Compound; Space group; Case; Method; Formation energy [eV per atom]
BaCoF4; Cmc21; -; r²SCAN+U; -3.29
Ti2Ge2O5; #12; -; r²SCAN+U; -2.28
MnFeGa2Rh4O12; #1; -; r²SCAN+U; -1.48
hexagonal FeInO3; #194; -; r²SCAN+U+rVV10; -1.81
Al2Ti3O5; #147; spin-paired calculation; r²SCAN+U; -2.59
MnSc2HfSe6; #193; -; r²SCAN+rVV10; -1.47
BaMnSbSe4; Pnma; -; r2SCAN meta-GGA; -1.03
GaSbTe3; C2/m; no spin; r²SCAN+rVV10; -0.17
Li2MgCdHfO5; #5; -; r2SCAN meta-GGA; -2.57
Ba2PtSiO6; #14; -; r2SCAN meta-GGA; -2.46
NaBrF2; #166; -; r2SCAN meta-GGA; -1.78
TiV2In; #225; -; r2SCAN meta-GGA; -0.09